amorphous HfO2 surface bearing 6.7 OH groups per nm², tetrakis(dimethylamido)hafnium adsorbed on a full inhibitor layer of 1-octanethiol (bound by OctSH + OH* → C8H17S* + H2O; 4.2 per nm²), less one molecule per cell,, 1.19 nm² of surface per supercell / ωB97M-V//r²SCAN+rVV10 (remark: not checked against measurements; one patch of a glass that a learned potential made) / molecular adsorption energy, E(surface + molecule) − E(surface) − E(molecule): -0.81 eV
W (110), bare, (cyclopentadienyl)tris(dimethylamido)zirconium adsorbed on a full inhibitor layer of butanethiol (bound by BuSH → C4H9S* + ½ H2; 6.1 per nm²), less one molecule per cell,, 1.48 nm² of surface per supercell / optB88-vdW//r²SCAN+rVV10 (remark: not checked against measurements; the reference layer relaxed to a lower form) / molecular adsorption energy, E(surface + molecule) − E(surface) − E(molecule): -0.84 eV
Ru (0001), bare, bis(cyclopentadienyl)dimethylhafnium adsorbed on a full inhibitor layer of acetic acid (bound by AcOH → C2H3O2* + ½ H2; 7.6 per nm²), 1.57 nm² of surface per supercell / r²SCAN+rVV10 (remark: not checked against measurements) / molecular adsorption energy, E(surface + molecule) − E(surface) − E(molecule): -0.47 eV
amorphous SiO2 surface bearing 4.1 OH groups per nm², HfCl4 adsorbed on a full inhibitor layer of (dimethylamino)dimethyl(3,3,3-trifluoropropyl)silane (bound by SiMe2(C2H4CF3)(NMe2) + H* → SiC5H10F3* + C2H7N; 2.1 per nm²), less one molecule per cell,, 1.45 nm² of surface per supercell / ωB97M-V//r²SCAN+rVV10 (remark: not checked against measurements; one patch of a glass that a learned potential made; the slab has a lower form) / molecular adsorption energy, E(surface + molecule) − E(surface) − E(molecule): -1.01 eV
Cu (111), bare, bis(ethylcyclopentadienyl)ruthenium adsorbed on a full inhibitor layer of butyltrihydroxysilane (bound by Si(nBu)(OH)3 → SiC4H11O3* + ½ H2; 5.4 per nm²), less one molecule per cell,, 1.48 nm² of surface per supercell / r²SCAN+rVV10 (remark: not checked against measurements; the reference layer relaxed to a lower form) / molecular adsorption energy, E(surface + molecule) − E(surface) − E(molecule): -0.56 eV
amorphous RuO2 film on Ru(0001) bearing 3.8 OH/nm² (model of the native oxide on Ru), H2O adsorbed on a full inhibitor layer of (dimethylamino)trimethylsilane (bound by SiMe3(NMe2) + H* → SiC3H9* + C2H7N; 2.5 per nm²), 1.57 nm² of surface per supercell / rev-vdW-DF2//r²SCAN+rVV10 (remark: r2SCAN+rVV10 missed its lab check on layers' densities and losses; its electronic state is in doubt; one patch of a glass that a learned potential made) / molecular adsorption energy, E(surface + molecule) − E(surface) − E(molecule): -0.75 eV
bare Mo(110), MoCl5 adsorbed on a full inhibitor layer of FC6H4NH2 (bound by FC6H4NH2 → C6H5NF* + ½ H2; 2.6 per nm²), 1.54 nm² cell / optB88-vdW//r²SCAN+rVV10 (remark: not checked against measurements; the adsorbed precursor is ionized, so this holds only at about one per cell) / molecular adsorption energy, E(surface + molecule) − E(surface) − E(molecule): -1.76 eV
TiN(111) surface with a full O monolayer at bulk-continuation N sites, one in three O present as O-H, tetrakis(dimethylamido)hafnium adsorbed on a full inhibitor layer of 3-hexyne (bound by hexyne + H* → C6H11*; 3.1 per nm²), 1.62 nm² of surface per supercell / rev-vdW-DF2//r²SCAN+rVV10 (remark: not checked against measurements) / molecular adsorption energy, E(surface + molecule) − E(surface) − E(molecule): -0.60 eV
amorphous Si3N4 with 4.3 NH2 and 4.3 NH per nm², carrying the product of N-H* + Ru(acac)2(CO)2 → N-Ru(acac)(CO)2* + Hacac, H2 adsorbed, 2.33 nm² of surface per supercell / optB88-vdW//r²SCAN+rVV10 (remark: not checked against measurements; one patch of a glass that a learned potential made; the precursor's own reaction is doubtful; the slab has a lower form) / molecular adsorption energy, E(surface + molecule) − E(surface) − E(molecule): -0.34 eV